In experiments on Zr2Si (I4/mcm), the formation enthalpy is -210 kJ/mol, or -0.724 eV/atom (298 K). r²SCAN gives Zr2Si (dizirconium silicide) (#140) a formation energy of -0.83 eV/atom.
r²SCAN gives CoO2 (cobalt(IV) oxide) (#205) a bulk modulus of 298 GPa.
r²SCAN gives the (21-30) surface of ZrAg2 (P6/mmm) a surface energy of 1.59 J/m2.
a fit to the RPA's screening (on r2SCAN's bands) predicts that GeS (germanium(II) sulfide) (#36) has an inverse range of the screening of 1.17 Å⁻¹.
HSE gives Bi4Pb7Se13 (#12) a complexity factor of the electrons in HSE06 of 1.8, an electron mass in HSE06, in the lightest direction of 0.09 mₑ, an electron mass in HSE06, in the heaviest direction of 5.23 mₑ, a least vertical distance from the electrons' band to the next, near its edge, in HSE06 of 0.16 eV, an assured complexity factor of the electrons in HSE06 of 1.8 and an assured density-of-states mass of the electrons in HSE06 of 0.24 mₑ.
r²SCAN predicts that RbTe2O6 (#166) (gap: HSE06, wavelength: 589, thickness: 500) has a computed Kane energy of the transition across the least direct gap of 2.96 eV.
r²SCAN predicts that ZrBeN2(01-11) (#156) (remark: may be polar) has a surface energy of 1.17 J/m2.
r²SCAN predicts that wurtz-kesterite ZnAg2SiS4 has a formation energy of -0.61 eV/atom.
r²SCAN gives VTaN3 (#62) a computed band gap of 0.00 eV.
r2SCAN+rVV10, with independent particles predicts that cubic perovskite Rh3YB has a film's extinction coefficient k at 365 nm of 2.54 and a film's refractive index n at 365 nm of 2.15.
r2SCAN+U predicts that TlY2Cu3O6 (C2/m) has a volume of 15.4 Å³/atom.
r²SCAN predicts that Bi2Ba2KO7 (#139) has a bulk modulus of 99 GPa.
r²SCAN predicts that Nb3TeIBr3Cl3 (P3m1) has an electronic permittivity by r2SCAN of 6.13.
GGA-PBEsol gives Ta3Au4Cd3 (P4/mmm) a shear modulus of 44 GPa and a Young's modulus of 120 GPa.
r²SCAN gives FrNb3O8 (P21/m) (temperature: 300) a lattice thermal conductivity in its best direction at 300 K by the Boltzmann equation in r2SCAN of 1.76 W/(m K), a mean lattice thermal conductivity with one isotope of each element at 300 K by the Boltzmann equation in r2SCAN of 1.23 W/(m K), a share of the heat-carrying phonons' scattering that is by four-phonon collisions at 300 K by the Boltzmann equation in r2SCAN of 13.4 %, a free path beyond which half of the heat is carried at 300 K by the Boltzmann equation in r2SCAN of 6.6 nm, a lattice thermal conductivity along a at 300 K by the Boltzmann equation in r2SCAN of 0.59 W/(m K) and a lattice thermal conductivity along b at 300 K by the Boltzmann equation in r2SCAN of 1.33 W/(m K).
r²SCAN predicts that ZnPd6Rh4Si5 (#6) has a volume of 13.9 Å³/atom.
r²SCAN predicts that Al9Bi2Sb9 (R3m) has a volume of 30.2 Å³/atom.
r²SCAN gives A-lanthanum(III) oxide (temperature: 300) a lattice thermal conductivity along c at 300 K by the Boltzmann equation in r2SCAN of 3.99 W/(m K).
r²SCAN predicts that Ti2Be3Si (P63/mmc) has a largest atomic moment of 0.64 μB, a magnetisation of 0.29 T, a size of the spin polarisation at Fermi level of 42 % and a lead of parallel spins over the best other order of 9 meV per magnetic atom.
HSE predicts that LiVS2 (lithium vanadium disulfide) (#160) (temperature: 300) has a share of the heat-carrying phonons' scattering that is by four-phonon collisions at 300 K by the Boltzmann equation in HSE06 of 14.7 % and a free path beyond which half of the heat is carried at 300 K by the Boltzmann equation in HSE06 of 16.8 nm.
HSE06+D3 gives InGaO2 (R3m) a computed band gap of 0.00 eV.
In the lab, ZnSnSb2 (I-42d) shows a band gap of 0.4 eV (chalcopyrite, 298 K). HSE gives chalcopyrite zinc tin antimonide a computed band gap of 0.58 eV.
GGA-PBEsol predicts that Sc6Zr2HC6O (#225) has a net magnetic moment of 0.00 μB/atom.
r²SCAN gives NbNaO2 (#194) a static dielectric constant of 10.7.
PBEsol+DMFT at 600 K with no U on the anions, paramagnetic, at long wavelengths predicts that PdMn2O6 (#60) (double counting: following, bands: pbesol, kelvin: 600, wavelength: 633) has a long-wave refractive index by DMFT of 3.65.
r²SCAN gives ZrHf2ScC3N (#160) a net magnetic moment of 0.00 μB/atom.
r2SCAN+rVV10 gives Bi2Pb3Te6(20-1) (#12) a surface energy of 0.36 J/m2.
r²SCAN predicts that VTi2ScB8 (#69) has a formation energy of -0.98 eV/atom.
r²SCAN gives GaNi2Ge (#25) a density of 7.80 g/cm³, an energy above competing phases of -7 meV/atom, a cohesive energy of 4.33 eV/atom and a states at Fermi level of 0.50 per eV per atom.
TASK gives CdBaOS (#186) a computed excess of the least direct gap over the band gap in TASK of 0.04 eV.
r2SCAN with independent particles and HSE06's gap gives TiPb2O4 (#135) a Abbe number of 11.5, a spread of the onset of absorption between polarisations of 0.00 eV, an electronic permittivity by independent particles of 5.65, a limiting solar efficiency of a film 500 nm thick of 4.2 % and an absorption coefficient at 589 nm of 0.00 per μm.
r²SCAN gives Lu5Zr2TiN8 (P-3m1) a shear modulus of 151 GPa and a Young's modulus of 366 GPa.